Q: What does r2SCAN+rVV10//rev-vdW-DF2 give for loss of one H atom from adsorbed AlHBr₂ to the surface, forming AlBr₂* and H*, on Al-terminated Al₃Ta(110) (remark: the same calculation in rev-vdW-DF2 missed its lab check; the top lies below the separated reactants or products)?
A: The forward activation barrier from the adsorbed reactant is 0.62 eV and the transition-state energy relative to the gas-phase reactant is -1.92 eV.

Q: What does harmonic transition-state theory on RPBE//rev-vdW-DF2 give for the reaction Ti(N(CH3)2)2(NH3)Cl2* → Ti(N(CH3)2)2(HCl)(NH2)Cl* on N/Ti-terminated TiN(100) (remark: probably too high; no saddle, and the path may rise further)?
A: The log₁₀ of the forward rate constant kf (s⁻¹) at 200 °C is -15.4, the log₁₀ of the forward rate constant kf (s⁻¹) at 300 °C is -10.2, the log₁₀ of the forward rate constant kf (s⁻¹) at 400 °C is -6.4 and the common logarithm of the rate constant of the back reaction in s⁻¹ at 300 °C is 0.6.

Q: What does rev-vdW-DF2 give for single-atom O adsorbate on the Ir(211) facet?
A: The Bader charge on the adsorbate (net) is -0.75 e, the adsorption-induced work function change at a coverage of one adsorbate per 1.09 nm² is 0.17 eV and the highest-frequency harmonic mode of the adsorbate is 551 cm⁻¹.

Q: What does r2SCAN on HSE06 geometries give for C on N's site next to a vacancy of O in Si2N2O [Cmc21] (charge 0, spin 1/2, about C1 symmetry, nucleus: Si with 1 O at 1.63 Å, 2 N at 1.72 to 1.73 Å and 1 C at 1.81 Å, 1.81 Å from the atom with the most spin) (remark: the isotropic part lacks core polarization)?
A: The isotropic hyperfine constant a(²⁹Si) is 35.7 MHz and the ²⁹Si dipolar hyperfine coupling T (A∥ = a_iso + 2T) is -1.20 MHz.

Task: estimate the optB88-vdW//rev-vdW-DF2 result for the reaction MoCl5* + Al* → MoCl4* + AlCl* on Mo(321) (remark: this method puts whole depositions too far uphill).
Answer: energy change of the surface reaction, each species adsorbed on its own -0.76 eV

Q: What does r2SCAN + Boltzmann transport with a constant relaxation time give for FeB-type YPt [Pnma, no. 62] (structure optimized with r2SCAN, axes chosen so that a > c > b) (remark: this method missed its lab check on Hall coefficients for a constant mean free path; a component's sign depends on the scattering that is assumed)?
A: The low-field ordinary Hall constant at 295 K for a field applied along the a direction (positive if hole-like) is 1.76 ×10⁻¹⁰ m³/C, the ordinary low-field Hall coefficient RH for B ∥ b at 295 K (negative for electrons) is -0.049 ×10⁻¹⁰ m³/C, the initial slope dρ_H/dB of the ordinary Hall resistivity at 295 K for B ∥ c (negative if electron-like) is 1.48 ×10⁻¹⁰ m³/C and the directionally averaged low-field Hall coefficient R0 at T = 295 K is 1.06 ×10⁻¹⁰ m³/C.

Q: What does PBE0-D3(BJ)/SMD//B3LYP-D4 give for the aqueous cleavage of the B-O bond of B(OH)2-OPO(OH)2 (a cluster model of borophosphosilicate glass) by water (helped by H3PO4) (explicit solvation by 3 further H2O, 1 mol dm⁻³ etchant, by an associative mechanism) (remark: this method missed its lab check; the change with temperature is unreliable)?
A: The log10(k_Eyring/s⁻¹) per bond at 80 °C with 1 mol/L etchant is 8.2 and the log10(k_Eyring/s⁻¹) per bond at 160 °C with 1 mol/L etchant is 7.6.

Q: What does harmonic transition-state theory on RPBE//rev-vdW-DF2 give for the reaction Co(iPr-amd)2* → Co(CH3CH(CH3)NC(CH3)NC(CH3)CH3)(iPr-amd)* + H* on Co/Si-terminated CoSi(100) (iPr-amd: N,N'-diisopropylacetamidinate) (remark: may be bound too weakly, as this method favours another spin)?
A: The log10 kb (s⁻¹ per site, unit coverages) at 300 °C is 12.5 and the base-10 logarithm of the reactive sticking coefficient at 300 °C is -14.5.

Task: estimate the RPBE-D3//r2SCAN+rVV10 result for ZrCp(NMe2)3 adsorbed on α-cristobalite SiO2(101) with 4.9 single silanols per nm² (coverage 0.61 × 10¹⁴ cm⁻², molecular state) (remark: the same calculation in r2SCAN+rVV10 missed its lab check; at best metastable, as a reacted form is lower in r2SCAN+rVV10).
Answer: E_ads (negative for stable adsorption) -1.03 eV

Task: estimate the RPBE-D3//r2SCAN+rVV10 result for NH₂ on fluorinated m-HfO₂(001) (7.6 bridging F/nm²) (coverage 0.95 × 10¹⁴ cm⁻², molecular state) (remark: not checked against measurements; one of several forms of this termination; the surface is metastable, as it has a lower form).
Answer: E_ads (negative for stable adsorption) -1.10 eV

Q: What does r²SCAN give for P_In-Si_In in ZB indium phosphide (charge +1, Cs symmetry, local vibrational mode: the highest of 10 found about its light atoms, mainly a stretch of P-Si) (remark: the defect has a further local mode, which wasn't calculated; further local modes may be missing)?
A: The isotopic shift Δν in the harmonic approximation (³⁰Si relative to ²⁸Si at the Si atom of the defect) is -9.0 cm⁻¹.

Q: What does RPBE//rev-vdW-DF2 give for the reaction C6H6* → cyclo[CCHCHCHCHCH]* + H* on Si-terminated tetragonal MoSi2(112) precovered with 16.9 Si per nm² (surface cell area 1.24 nm²) (remark: the layer has a lower arrangement that the search missed; the surface itself rearranges; counts from the reactant's rearranged layer; the top may be too high, as its layer is in a higher form than the reactant's)?
A: The transition-state energy relative to the gas-phase reactant is 2.19 eV and the ΔEa,app (covered − clean), with gas-phase reference states is 1.08 eV.

Q: What does a mean-field microkinetic model on RPBE//rev-vdW-DF2 (worse than guessing on published processes) give for the Ru₃(CO)₁₂–purge–SiH₂Cl₂–purge sequence for thermal atomic layer deposition of RuSi on RuSi(110) (CsCl prototype, Ru/Si surface termination) (doses: 10 Pa for 2 s then 100 Pa for 10 s, with 5 s purges) (remark: this model missed its lab check; growth from the precursor alone may be false; the model has no sink for the precursor's carbon, so any that stays limits growth; some by-products' volatility is assumed; unlimited, CVD-like growth from an endless supply of gas, off the film's composition)?
A: The net growth per cycle (GPC) of Ru at 400 °C is 140000 atoms/nm² and the net growth per cycle (GPC) of Si at 400 °C is 13000 atoms/nm².

Q: What does HSE06 on r2SCAN geometries (VASP) give for thallium substituting for silicon at a double Shockley-type stacking fault on (0001), (6,2) in Zhdanov notation, in silicon carbide [P6₃mc, no. 186] (4H, Zhdanov symbol read toward the Si-face, q = -1, referenced to its hexagonal site in bulk on the low-energy side of the polar stacking fault) (remark: not checked against measurements; uncertain by about 0.01 eV from the potential step across the fault)?
A: The segregation energy E_seg (negative if favorable) in locally cubic stacking, 0.9 Å from the fault center on the anion-face side is 0.208 eV, the segregation energy in a cubic-stacked layer 1.6 Å from the fault centre towards the cation face is 0.139 eV and the segregation energy in a cubic-stacked layer 4.1 Å from the fault centre towards the cation face is 0.069 eV.

Task: estimate the transition-state theory on HSE06-D3(BJ)//r2SCAN+rVV10 result for the reaction [C5H7O2]* + Ru(EtCp)2 → EtCp* + [C5H7O2]Ru(EtCp) (Ru(EtCp)2 = bis(ethylcyclopentadienyl)ruthenium) at a full inhibitor layer of acetylacetone (enol) (bound by Hacac + NH2* → C5H7O2* + NH3; 3.4 per nm²) on a-Si₃N₄ surface bearing 4.3 NH₂ groups and 4.3 NH groups per nm² (1.16 nm² periodic slab, gas held at 10 Pa) (remark: not checked against measurements; from a constrained structure, not a true saddle; its edge-sharing tetrahedra may be unusually reactive; one patch of a glass that a learned potential made; the slab has a lower form; with estimated vibrations).
Answer: decadic logarithm of the rate coefficient in s⁻¹ for reaction out of the adsorbed state at 250 °C -66.2

Q: What does a collision-limit estimate on PBE0-D3(BJ) give for the gas-phase reaction TaF(OH)4 → Ta(OH)4 + F (remark: not checked against measurements)?
A: The upper limit of log10 k∞ (k∞ in s⁻¹) at 200 °C is -46.3, the upper limit of log10 k∞ (k∞ in s⁻¹) at 300 °C is -35.0 and the upper limit of log10 k∞ (k∞ in s⁻¹) at 400 °C is -27.1.